Calculated properties

bare monoclinic HfO2(-111), C atom (in C3H9OSi; bonded to 3 H and Si; C-Si 1.86 Å; one of 2 alike) of reacted SiMe3(OH) (split into C3H9OSi (on Hf) and H (on O)), coverage 0.76 per nm²
functional: r2SCAN on r2SCAN+rVV10 geometries
remark: other products may be lower
Bader effective charge of carbon in the ground state: -0.70 e
Bader charge on C in the core-hole state, including the charge of the hole: -1.39 e
core-hole-induced increase in the adsorbate's Bader electron count (overestimates CT): 0.11
max–min spread in initial-state C 1s chemical shifts among like atoms: 0.13 eV